Calculated properties

At the MACE-MPA-0 (machine-learned potential) level, the (100) surface plane of CaIr₂SiGe in P4/nmm, No. 129 (6.2-Å-thick slab) shows a surface energy per unit area of 1.29 J m⁻².
According to DFT-PBEsol, a neutral Se-on-Ge antisite (next to 1 S, 4 Se and 1 Te) in Ge6SSe2Te3 in P1 (24-atom cell) has a mean radial shift ⟨Δr⟩ of the defect's first neighbours (negative if inward) of 0.111 Å and a largest displacement magnitude among host-lattice atoms of 0.307 Å.
According to optPBE-vdW, a rhenium dopant on a manganese site in MnAgIn₂Te₄ in I4̄2m, No. 121 (1/4 substitution) (remark: doubtful: it includes the strain energy of another functional's geometry) has a substitution energy of 2.68 eV.
At the hybrid DFT (HSE06) level, Tl₃WO₃F₃ in R3, No. 146 (remark: doubtful: it relaxed to a cell whose proportions differ from the given one's by over 8%) shows an absorption edge at α = 10 μm⁻¹ of 4.924 eV, an optical reflectivity at a wavelength of 589 nm of 10.31 %, a refractive index at 589 nm of 1.946, an extinction coefficient k at 589 nm of 0.000, a refractive index at 193 nm of 2.299 and an extinction coefficient k at 193 nm of 1.076.
According to BEEF-vdW, Pd₂Au₁₆In₉ in I4mm, No. 107 (near configuration) (remark: doubtful: it includes the strain energy of another functional's geometry) has a pair binding energy (negative = bound) of -0.044 eV.
At the DFT (LDA) level, the neutral phosphorus vacancy (site 3 of 4) in InAl₂P₃ in R3, No. 146 (48-site supercell) shows a net spin magnetisation per cell of 1 μ_B and a largest atomic spin magnetic moment of 0.178 μ_B.
According to hybrid DFT (HSE06), a silicon dopant on a carbon site in Ti₃AuC in Cmcm, No. 63 (1/6 substitution) has a substitution energy of 3.05 eV.
At the hybrid DFT (HSE06) level, the neutral nitrogen vacancy (site 1 of 2) in Al₃NAsSb in Cm, No. 8 (36-atom simulation cell, with respect to the elemental phases) (remark: doubtful: it includes the strain energy of another functional's geometry) shows a formation enthalpy of 2.34 eV.
At the BEEF-vdW level, the (0001) surface of La2Y3 in R-3m (14.5 Å film) shows an E_vac − E_F of 3.51 eV.
At the hybrid DFT (HSE06) level, a (001) film of PtNi₂ (~11 Å thick, outermost Ni replaced by Fe) shows a computed band gap of 0.00 eV.
At the SCAN+rVV10 level, Au2Ag3 in I4/mmm shows an electronic density of states near the Fermi level (within about 0.4 eV) of 0.237 states/eV per atom.
According to PET-MAD-S 1.6 (machine-learned potential), the (010) surface plane of CuIn₃ in P2₁/m, No. 11 (15.8-Å-thick slab) (remark: doubtful) has a surface energy per unit area of 0.62 J m⁻².
According to hybrid DFT (HSE06), a sheet of AsP (remark: doubtful) has an ionization potential of 6.59 eV.
At the DFT-PBEsol level, the (001) surface plane of Ca₂Ag₃In₂ in C2/m, No. 12 (19.6-Å-thick slab) shows an electronic density of states near the Fermi level (within about 0.2 eV) of 0.550 states/eV per atom.
At the MS-PBEl level, G-phase MnAl₁₂ shows an electronic density of states near the Fermi level (within about 0.4 eV) of 0.270 states/eV per atom.
At the vdW-DF level, the (100) surface of AuAg8 in I4/mmm (12.9 Å film) (remark: doubtful) shows an electronic density of states near the Fermi level (within about 0.2 eV) of 0.257 states/eV per atom.
According to r2SCAN+rVV10, Zr2TiSe3Te3 in Cm has an electronic density of states near the Fermi level (within about 0.4 eV) of 0.278 states/eV per atom.
At the r2SCAN+SOC level, a phosphorus dopant on a nitrogen site in Hf₃ZrN in Pm3̄m, No. 221 (1/8 substitution) shows an electronic density of states near the Fermi level (within about 0.4 eV) of 0.787 states/eV per atom.
According to DFT-PBEsol, the (101) surface plane of V₄SiSb₂ in I4/mcm, No. 140 (8.4-Å-thick slab) has an electronic density of states near the Fermi level (within about 0.2 eV) of 0.857 states/eV per atom.
At the DFT-PBEsol level, a neutral Ga-on-Sn antisite in Ga6AlSn in P4/mmm (32-atom cell, from the pure elements) shows a formation enthalpy of -0.06 eV.
According to DFT (r2SCAN), a palladium dopant on a manganese site in Mn₂AlB₂ MAB phase (1/10 substitution) (remark: doubtful) has an electronic density of states near the Fermi level (within about 0.4 eV) of 0.474 states/eV per atom, a spin polarization near the Fermi level of 10.30 %, a net spin magnetisation per cell of 6.524 μ_B and a largest atomic spin magnetic moment of 1.625 μ_B.
According to hybrid DFT (HSE06), a magnesium dopant on a silicon site in tetragonal SiS₂ in I4̄2d, No. 122 (1/8 substitution) has a computed largest eigenvalue gap in the neighborhood of the Fermi level of 3.502 eV, a net spin magnetisation per cell of 2 μ_B and a largest atomic spin magnetic moment of 0.203 μ_B.
At the DFT-PBEsol level, a copper dopant on a silver site (next to 9 Ag and 5 Sc) in Sc₂Ag₃ in I4/mmm, No. 139 (1/15 substitution) shows an electronic density of states near the Fermi level (within about 0.4 eV) of 0.686 states/eV per atom.
At the SevenNet-0+D3(BJ) (machine-learned potential) level, Rb₂MgMnF₆ in P4/mmm, No. 123 (remark: not the ground state) shows a Hill shear modulus of 33.76 GPa, a VRH-averaged elastic modulus E of 85.64 GPa, a C11 of 107.3 GPa, a C12 of 42.18 GPa, a C13 of 36.83 GPa and a C33 of 108.6 GPa.